CrPSe₄ (C2/m)
functional: r2SCAN+rVV10
max. atomic moment: 2.87 μB
magnetization: 0.00 T
energy change from FM to the most stable non-FM ordering: -2 meV per magnetic atom

Be₂YKF₈ (I4̄m2)
functional: DFT-HSE06
net magnetic moment μ: 0.00 μ_B/atom